Calculated properties

rhombohedral perovskite LAO, Ar$_\text{i}$ by DD-RSH-CAM → distance from the Ar atom to its nearest neighbour, Al (charge +2) 2.25 Å, distance from the Ar atom to its nearest neighbour, O (charge 0) 2.32 Å